IrPt8 (space group I4/mmm), (110) surface, 11.7 Å film / PBEsol / surface energy: 2.19 J/m2
Cs2BaCd2O4 (space group C2/m) / rVV10 (remark: doubtful) / hole mass (harmonic mean over directions): 1.896 m_e
dicalcium silicate (space group C2/c), (0 0 1) face, 11.9 Å thin film / HISS / computed smallest direct gap: 6.383 eV
Y2HoCs3Se6 (space group C2/m) / r²SCAN / hole mass (harmonic mean over directions): 0.460 m_e / largest spin moment on one atom: 3.842 μB
K2PbSeTe (space group P21/m) / PBEsol+D3 / electron effective mass: 0.35 m_e
Sn4Si4CGe7 (space group Pm) / r²SCAN / density of states within about 0.4 eV of the Fermi level: 0.052 states/eV per atom
ZrTa5Mo6 (space group Immm) / r²SCAN / computed band gap: 0.00 eV
LaCuO3 (space group Pbcm), (0 1 0) face, 12.6 Å thin film / HISS / electron affinity: 3.57 eV
CaRu2BGe2 (space group P4/mmm), neutral V_{B}, periodic cell with 24 atoms / BEEF-vdW / density of states within about 0.4 eV of the Fermi level: 0.348 states/eV per atom
IrRhZnAl (space group F-43m), Pt_{Rh}, substitution level 1/8 / HSE06 / density of states within about 0.4 eV of the Fermi level: 0.204 states/eV per atom
Pd3Ni (space group I4/mmm), (100) surface, 3.8 Å film / vdW-DF-cx / density of states within about 0.2 eV of the Fermi level: 1.723 states/eV per atom / spin polarisation near the Fermi level: -62.79 % / largest spin moment on one atom: 0.986 μB
ordered Al0.5In0.25Ga0.25Se0.5S0.5 (space group Cm) / r2SCAN+D3(BJ) / density: 3.921 g/cm³ / mean distance to the nearest neighbour: 2.363 Å / lattice constant a: 10.41 Å / lattice constant b: 3.754 Å / β of the conventional cell: 107.7 ° / mean distance from In to its 4 nearest neighbours: 2.625 Å
K2NaNbSe4 (space group I-42m), (1 0 0) face, 4.0 Å thin film / HISS / ionization potential: 6.44 eV
Cu2HgSnS2Te2 (space group Fmm2), Zn substituting for Hg, 1 in 4 / r²SCAN / lattice constant a: 8.297 Å / lattice constant b: 8.347 Å / lattice constant c: 11.65 Å / mean distance from the doped site to its 4 nearest neighbours: 2.540 Å / change in volume per atom: -1.620 %
ordered In0.6Ga0.4P (space group Imm2), (0 1 0) face, 10.1 Å thin film / HSE06 / surface energy: 0.73 J/m2
LaTiPt2Zn (space group I-4m2), (1 0 0) face, 8.1 Å thin film / PBEsol / surface energy: 1.49 J/m2
Hf2VTe6 (space group C2/m), free-standing 2D crystal, thickness 1 layer / HSE06+D3(BJ) / density of states within about 0.2 eV of the Fermi level: 0.161 states/eV per atom / spin polarisation near the Fermi level: 18.92 % / largest spin moment on one atom: 2.001 μB
ScZr4In (space group Cmmm), (010) surface, 21.2 Å film / PET-OMat-S (machine-learned potential) / surface energy: 1.58 J/m2
TaW3Se7Te (space group P3m1), S substituting for Te, 1 in 4 / HSEsol / density of states within about 0.4 eV of the Fermi level: 0.155 states/eV per atom
BaI2O6 (space group C2/c) / RS-DDH / computed widest gap near the Fermi level: 6.317 eV / computed gap between filled and empty levels: 6.317 eV
CaZnO2 (space group P3121) / GW (G0W0 from r2SCAN) / computed widest gap near the Fermi level: 4.152 eV / computed gap between filled and empty levels: 4.152 eV
SrVAlS4 (space group P4/nbm) / SCAN / largest spin moment on one atom: 1.861 μB
Fe7Co (space group Pmmm), Au_{Co}, substitution level 1/4 / MACE-MPA-0 (machine-learned potential) / substitution energy: 1.21 eV
Pb2CdSe3 (space group P-3m1), (10-10) face, 3.6 Å thin film / vdW-DF-C09 / computed smallest direct gap: 0.814 eV